Computed values

formula; symmetry; functional; remark; mixing energy relative to Be5STe4 and Cd5STe4 in the Imm2 structure [meV/atom]
Cd4BeSTe4; Imm2, orthorhombic; SCAN; doubtful: it includes the strain energy of another functional's geometry; 57.61